First-principles data

amorphous InGaZnO4 (cooled at 270 K/ps), O atom (bonded to 1 In, 1 Ga and 2 Zn; 3.69 Å from the defect) at an O vacancy holding one H (charge +1; as H on metal; the missing O was bonded to 2 In and 2 Ga; nearest metals Ga at 1.8 Å, In at 2.1 Å, Ga at 2.3 Å, In at 2.5 Å and In at 3.6 Å) by LAK on r2SCAN geometries (remark: such values missed their lab check; a learned potential made the glass) -> ¹⁷O quadrupolar coupling constant C_Q 2.59 MHz